Simulation summary

HSE03+SOC run on monoclinic ZrSe2I2 (C2/m, monoclinic), isolated sheet, 1-layer finished: calculated smallest direct gap = 1.809 eV
MACE-MPA-0 (machine-learned potential) run on tetragonal BeCdSn2As4 (I-42m, tetragonal) finished: shear modulus (Hill average) = 22.03 GPa, Young's modulus (Hill average) = 58.66 GPa, elastic constant C11 = 80.19 GPa, elastic constant C12 = 48.99 GPa, elastic constant C13 = 48.23 GPa, elastic constant C33 = 71.41 GPa
MS-PBEl run on tetragonal Mg8Ga2SnPb (I4/mmm, tetragonal) finished: formation energy = -0.1 eV per atom
HSE06 hybrid DFT run on half-Heusler GdNiSb, gadolinium-site hafnium (Hf_Gd), 1/8 substitution (remark: doubtful: the k-mesh, or the interpolation on it, may be too coarse) finished: net spin moment of the cell = 50 μB
r2SCAN meta-GGA run on monoclinic LaY2Cu2Al7 (C2/m, monoclinic), neutral lanthanum antisite on the aluminum site (La_Al) (6-fold site), 36-atom simulation cell finished: density of states within about 0.4 eV of the Fermi level = 0.413 states/eV per atom
DFT-LDA run on (110) tetragonal ordered CoIn0.2Al0.8 surface (P4/mmm, tetragonal), thickness t = 6.0 Å (remark: doubtful: it includes the strain energy of another functional's geometry) finished: surface energy = 2.3 J/m²
HSE06 hybrid DFT run on (110) cubic ZrIrPdAl surface (F-43m, cubic), thickness t = 4.5 Å (remark: doubtful: it includes the strain energy of another functional's geometry) finished: surface energy = 1.6 J/m²
r2SCAN meta-GGA run on hexagonal ScCu3Ga2 (P63/mmc, hexagonal), neutral hydrogen interstitial (H_i), 36-atom simulation cell finished: density of states within about 0.4 eV of the Fermi level = 0.327 states/eV per atom
PET-OMat-S (machine-learned potential) run on (11-20) trigonal HfWN surface (P3m1, trigonal), thickness t = 4.7 Å finished: surface energy = 2.1 J/m²
HSE06 hybrid DFT run on ZrTiGeSi3 (C2221), neutral Si vacancy (10-fold site), 36-atom cell finished: density of states within about 0.4 eV of the Fermi level = 0.323 states/eV per atom
DFT (PBEsol) run on hexagonal Sr2CaAg6 (P6/mmm, hexagonal) finished: formation energy = -0.2 eV per atom
r2SCAN meta-GGA run on ordered Ta1.5Nb0.5Mn, (110) thin film, parent-cubic {110} orientation, thickness of about 9 Å, with replacement of the outermost manganese by titanium finished: calculated band gap = 0.0 eV
HSE06+D3(BJ) run on InSb3S2Te4 (P1), sheet, 1 layer finished: calculated smallest direct gap = 1.372 eV, hole mass (harmonic mean over directions) = 0.417 m_e
r2SCAN+D3(BJ) run on rhombohedral Ti3VTe8 (R-3m, rhombohedral), isolated sheet, 1-layer finished: formation energy = -0.6 eV per atom
DFT-LDA run on tetragonal CoNiMn2 (P4/mmm, tetragonal) finished: net magnetic moment = 2.1 μB per atom
HSE06 hybrid DFT run on (100) tetragonal Sr2FeReO6 surface, thickness t = 11.0 Å (remark: doubtful) finished: net magnetic moment = 0.4 μB per atom
r2SCAN+SOC run on Ir3RhIn4 (I4/mmm), neutral Ir vacancy (14-fold site), 32-atom cell finished: density of states within about 0.4 eV of the Fermi level = 0.439 states/eV per atom
HSE06 hybrid DFT run on orthorhombic ordered W1.5Mo1.5Al (Pmm2, orthorhombic) finished: volume = 15 Å³ per atom
HSE06 hybrid DFT run on (001) monoclinic K2TeBr4I2 surface (C2/m, monoclinic), thickness t = 19.3 Å finished: surface energy = 0.0 J/m²
vdW-DF-cx run on CuBiO3 (Pnma) finished: density of states within about 0.4 eV of the Fermi level = 0.454 states/eV per atom
rVV10 run on GeNO2 (Pm), neutral N vacancy (site 1 of 2), 32-atom cell finished: net spin moment of the cell = 3 μB, largest spin moment on one atom = 2.751 μB
MACE-MPA-0 (machine-learned potential) run on Ca2Pd4CuAs3 (P-4m2), neutral Pd vacancy (site 1 of 3), 30-atom cell, from the pure elements finished: formation energy = 1.1 eV
r2SCAN+rVV10 run on (11-20) rhombohedral SrGeF6 surface (R-3m, rhombohedral), thickness t = 10.7 Å finished: calculated band gap = 6.7 eV
HSE06 hybrid DFT run on (11-20) rhombohedral PbSnSSe surface (R3m, rhombohedral), thickness t = 4.2 Å (remark: doubtful: the cells may differ in a second way, such as a distortion that only some of them made, so their differences needn't come from the stated change) finished: surface energy = 0.1 J/m²